formula; symmetry; case; theory; distance from the Gd atom to its nearest neighbour, Se (charge +1) [Å]; displacement of the Gd atom from the lattice site (charge +1) [Å]; distance from the Gd atom to its nearest neighbour, Se (charge -1) [Å]; displacement of the Gd atom from the lattice site (charge -1) [Å]
cristobalite-like GeSe2; I-42d; substitutional gadolinium impurity at the germanium site; DD-RSH-CAM; 2.74; 2.01; 2.73; 0.04